Simulation summary

- Cl3 Cr2 F2 I3 Tl4 [No. 5]: HSE06 hybrid DFT calculated bandgap energy 2.2 eV
- Zr3Ru4Ga [R-3m]: rev-vdW-DF2 average DOS within approximately ±0.4 eV of the Fermi level 0.401 states/eV per atom
- (001)-oriented orthorhombic TlO4Cl surface [No. 62], 7.5 Å thick: DFT (PBEsol) calculated bandgap energy 4.9 eV
- Au3Sb2 [R-3m]: vdW-DF3-opt1 calculated bandgap energy 0.0 eV
- platinum ditelluride [No. 186], ultrathin sheet, 1-layer: rev-vdW-DF2 (remark: doubtful: it includes the strain energy of another functional's geometry) heat of formation -0.2 eV atom⁻¹
- plutonium disilicide [No. 191], neutral silicon vacancy, 36 atoms per supercell: DFT-LDA (remark: not the ground state; doubtful) net magnetic moment of the simulation cell (spin only) 63.19 μB
- Ge2 Hf1 O8 Sn1 [No. 12], substitutional nitrogen impurity at the oxygen site (next to 1 Ge, 1 Hf and 1 Sn), 1 out of 24: HSE12s calculated largest eigenvalue gap in the neighborhood of the Fermi level 3.527 eV, calculated gap between the highest occupied and lowest unoccupied levels 3.527 eV, net magnetic moment of the simulation cell (spin only) 1 μB, maximum local spin moment 0.710 μB
- intermetallic WCo2Ga [No. 123], neutral antisite cobalt on the tungsten sublattice, 32 atoms per supercell: r2SCAN meta-GGA average DOS within approximately ±0.4 eV of the Fermi level 0.672 states/eV per atom
- (010)-oriented intermetallic NbVMo3 surface [No. 63], 15.6 Å thick: r2SCAN meta-GGA calculated bandgap energy 0.0 eV
- strontium chromium nickel phosphide (SrCrNiP2) [No. 119], neutral carbon interstitial, 25-atom supercell, referenced to the pure elements: HSE06 hybrid DFT (remark: doubtful: it includes the strain energy of another functional's geometry) formation energy 1.2 eV
- intermetallic SrZrCu10 [No. 47], substitutional zinc impurity at the copper site (site 2 of 5), 1 out of 20: MS-PBEl average DOS within approximately ±0.4 eV of the Fermi level 0.529 states/eV per atom
- Sc3Se2S [Immm], (001) surface, 5.7 Å film: r²SCAN+SOC average DOS within approximately ±0.2 eV of the Fermi level 0.518 states/eV per atom